Computed values

low quartz (SiO2), Hf atom occupying a Si lattice site paired with a native O interstitial (Hf_Si–O_i), charge -1, spin 1/2, about C1 symmetry, nucleus: Si with 5 O at 1.65 to 1.79 Å, 1.79 Å from the atom with the most spin by r2SCAN on HSE06 geometries (remark: the isotropic part lacks core polarization) -> ²⁹Si isotropic hyperfine coupling constant 38.0 MHz, ²⁹Si anisotropic HFCC A_aniso (A∥ = A_iso + 2A_aniso) -1.21 MHz
gallium dangling bond back-bonded to three nitrogen atoms near the interface of Si3N4 on polar Al0.25Ga0.75N faces, 0.6 Å into the Al0.25Ga0.75N from interface 1, the metal face, (0001), of Al0.25Ga0.75N against Si3N4, total charge 0, reaction: Ga• + H2 → Ga-H + H by DFT-HSE06 (remark: one path at one site in one model; the released atom ends up bonded, not free; an end point may not be fully relaxed; not checked against measurements) -> final-state energy relative to the isolated neutral dangling bond and gas-phase H2 1.04 eV, ΔE_rxn (separated reactants → separated products) 1.05 eV
Si(100)(2×1)-H, one H atop each dimer atom, etch step (*Si)2(*SiH)SnF + HF(g) + H2O(g) → (*Si)(*SiH)SnF2 + *SiH + H2O(g) (HF breaking the Sn-Si back bond, with H2O as the proton's relay; Sn in place of the reacting Si atom), A = 1.18 nm² per surface cell by transition-state theory on rev-vdW-DF2//r2SCAN+rVV10 (remark: r2SCAN+rVV10 missed its lab check on barriers) -> log10(k/s⁻¹) from the adsorbed state at 25 °C -11.2, log10(k/s⁻¹) from the adsorbed state at 250 °C -1.3, log10(k/s⁻¹) from the adsorbed state at 600 °C 4.0
gaseous Zn(NEtMe), name: (ethylmethylamido)zinc by ωB97X-D3(BJ) -> r(Zn-N) 1.859 Å